Simulation summary

At the HISS level, a Si dangling bond (backed by two Si and one Ge, a centre of the Pb family) near the interface of SiO2 on Si0.75Ge0.25(001) pseudomorphic to Si (0.9 Å into the Si0.75Ge0.25 from interface 1, total charge +1, reaction: Si-H → bare Si + H in a nearby bond) (remark: one path at one site in one model; more than one step, with one saddle converged; the products have a lower arrangement; the same calculation in HSE06 missed its lab check) shows an activation energy for the reverse reaction, Ea,r of 0.81 eV. At the DD-RSH-CAM level, Pd at the C position in zinc-blende silicon carbide shows a nearest-neighbour Pd–Si distance, charge state +2 of 2.22 Å, a displacement of Pd from the lattice site in charge state +2 of 0.00 Å, a nearest-neighbour Pd–Si distance, charge state +1 of 2.25 Å, a displacement of Pd from the lattice site in charge state +1 of 0.39 Å, a nearest-neighbour Pd–Si distance, charge state 0 of 2.26 Å and a displacement of Pd from the lattice site in charge state 0 of 0.47 Å.